| Compound | System | Functional | Remark | E_⊥ in the film (normal to the film plane, negative if opposing P) [MV/cm] |
|---|---|---|---|---|
| (001) slab of ZrO₂ in the polar orthorhombic Pca2_1 phase between the NiO₂ faces of shorted LaNiO₃(001) electrodes | 8 cation planes, electrodes of cubic perovskite LaNiO₃ strained to the film lattice, abrupt interfaces and one polar domain, P referenced to centrosymmetric cubic fluorite | RPBE on r2SCAN+rVV10 geometries | not checked against measurements; the electrode is strained by up to 5.7%; an electrode reconstructed; sensitive to spin; carriers spilled into the film in r2SCAN+rVV10, so barriers and fields reflect a pinned band edge, not the interface | -0.1 |
| Ir(111)/Pca2_1-Hf₀.₅Zr₀.₅O₂(111)/Ir(111) junction in short circuit | 6 cation planes thick, ordered alloy, fcc Ir strained to fit the film, abrupt single-domain model, polarization counted from cubic fluorite, with 1/2 H added for each outermost cation at its top interface, polarized away from the top interface | LDA on r2SCAN+rVV10 geometries | not checked against measurements | 0.7 |
| wurtzite ZnO(0001) film sandwiched between V-terminated VN(111) electrodes under short-circuit conditions | B1-phase VN strained in plane to the film's lattice parameters, 8 cation layers in the film, monodomain | LDA on r2SCAN+rVV10 geometries | not checked against measurements; an electrode reconstructed; an interface reacted; carriers spilled into the film in r2SCAN+rVV10, so barriers and fields reflect a pinned band edge, not the interface | 5.3 |
| Nb(001)/Pca2_1-Hf₀.₅Zr₀.₅O₂(001)/Nb(001) junction in short circuit | 8-cation-layer monodomain ordered-alloy film, abrupt interfaces, body-centered cubic niobium strained to match, cubic fluorite as the polarization reference | TASK on r2SCAN+rVV10 geometries | not checked against measurements | -2.0 |
| a shorted capacitor of tetragonal (P4mm) BaTiO3 (001) between Pt(001) electrodes | 17 cation planes thick, ending in TiO2, fcc Pt strained to fit the film, abrupt single-domain model, with Nb in place of all the outermost cations at its top interface, polarized toward the top interface | PBEsol on r2SCAN+rVV10 geometries | not checked against measurements; a band edge may be pinned at the Fermi level | 0.6 |
| a shorted capacitor of wurtzite AlN (0001) between Pt(111) electrodes | 8 cation planes thick, fcc Pt strained to fit the film, abrupt single-domain model, with 1/3 N removed and 1/3 O added for each outermost cation at its top interface, polarized toward the top interface | LDA on r2SCAN+rVV10 geometries | not checked against measurements; an electrode reconstructed | -4.4 |
| capacitor stack at 0 V (film: wurtzite Al₀.₈₆Sc₀.₁₄N (0001), both electrodes: Ti (0001)) | 8 cation planes across the film, ordered cation sublattice with zigzag chains of the minority species, film's in-plane lattice imposed on hcp Ti, no domain walls | RPBE on r2SCAN+rVV10 geometries | not checked against measurements; an interface reacted | 5.9 |
| Pt(111)/Pca2_1-Hf₀.₅Zr₀.₅O₂(111)/Pt(111) junction in short circuit | 6 cation planes thick, ordered alloy, fcc Pt strained to fit the film, abrupt single-domain model, polarization counted from cubic fluorite, with 1/2 N added for each outermost cation at its top interface, polarized away from the top interface | RPBE on r2SCAN+rVV10 geometries | not checked against measurements; an electrode reconstructed | -2.7 |
| orthorhombic (Pca2_1) Hf₀.₅Zr₀.₅O₂(111) ferroelectric capacitor with Ru(0001) electrodes at zero bias | 6 cation planes thick, ordered alloy, hcp Ru strained to fit the film, abrupt single-domain model, polarization counted from cubic fluorite, with Mg in place of all the outermost cations and 1 O removed for each outermost cation at its top interface, polarized toward the top interface | LDA on r2SCAN+rVV10 geometries | not checked against measurements | 3.5 |
| tetragonal (P4mm) PbTiO₃(001) sandwiched between NbO₂-terminated SrNbO₃(001) electrodes under short-circuit conditions | 17 cation planes thick, ending in PbO, cubic perovskite SrNbO3 strained to fit the film, started as one domain, polarity named as it started | RPBE on r2SCAN+rVV10 geometries | not checked against measurements; the film split into two opposed domains, so its polarization and field are only means; the relaxation didn't fully converge; sensitive to the k-mesh; sensitive to spin; carriers spilled into the film in r2SCAN+rVV10, so barriers and fields reflect a pinned band edge, not the interface; rough, as the potential in the film isn't linear | -0.5 |
| short-circuited TaN(111)/Pca2_1-HfO₂(001)/TaN(111) heterostructure with each electrode terminated by its N plane | single-domain slab with 8 cation planes, rock-salt-structured TaN strained to match it, abrupt contacts, P = 0 for cubic fluorite | LDA on r2SCAN+rVV10 geometries | not checked against measurements; an electrode reconstructed | 10.9 |
| short-circuited RuO₂(100)/Pca2_1-Hf₀.₅Zr₀.₅O₂(001)/RuO₂(100) heterostructure with each electrode terminated by its O plane | 8 cation planes thick, ordered alloy, rutile RuO2 strained to fit the film, abrupt single-domain model, polarization counted from cubic fluorite, with 1/2 O added and 1/2 H added for each outermost cation at its top interface, polarized away from the top interface | LDA on r2SCAN+rVV10 geometries | not checked against measurements; sensitive to spin; the film became distorted at an interface | -8.5 |